First-principles data

## half-Heusler CuMgSb
r²SCAN results
density: 5.881 g/cm³
mean distance to the nearest neighbour: 2.679 Å
lattice constant a: 6.186 Å
mean distance from the Mg site to its 4 nearest neighbours: 2.679 Å
lab value: a = 6.152 Å (cubic fluorite-like)

## Be5Ti (P6/mmm)
r²SCAN results
density: 2.739 g/cm³
mean distance to the nearest neighbour: 2.187 Å
lattice constant a: 4.370 Å
lattice constant c: 3.407 Å
mean distance from the Ti site to its 18 nearest neighbours: 2.688 Å

## Y3AlAs4 (R3m)
r²SCAN results
density: 3.992 g/cm³
mean distance to the nearest neighbour: 2.662 Å
lattice constant a: 4.372 Å
lattice constant c: 44.73 Å
mean distance from the As site to its first shell of neighbours: 2.715 Å

## Li3PTeSe3 (Cm)
HSE results
density: 3.527 g/cm³
mean distance to the nearest neighbour: 2.367 Å
lattice constant a: 8.585 Å
lattice constant b: 8.552 Å
lattice constant c: 6.749 Å
β of the conventional cell: 127.7 °

## Sn4S2SeTe (C2/m)
r²SCAN results
density: 5.724 g/cm³
mean distance to the nearest neighbour: 2.919 Å
lattice constant a: 14.10 Å
lattice constant b: 4.247 Å
lattice constant c: 7.320 Å
β of the conventional cell: 99.49 °

## SnGeTe2 (Pm)
GGA-PBEsol results
density: 6.389 g/cm³
mean distance to the nearest neighbour: 2.900 Å
mean distance from Ge to its 6 nearest neighbours: 3.083 Å
mean distance from Sn to its 6 nearest neighbours: 3.077 Å

## CuNi6Ta (P-6m2)
r²SCAN results
density: 10.90 g/cm³
mean distance to the nearest neighbour: 2.484 Å
lattice constant a: 5.082 Å
lattice constant c: 4.065 Å
mean distance from the Cu site to its 12 nearest neighbours: 2.523 Å

## WTa2CO2 (Amm2)
r²SCAN results
density: 14.64 g/cm³
mean distance to the nearest neighbour: 2.205 Å
lattice constant a: 3.037 Å
lattice constant b: 2.875 Å
lattice constant c: 15.32 Å
mean distance from the O site to its 6 nearest neighbours: 2.300 Å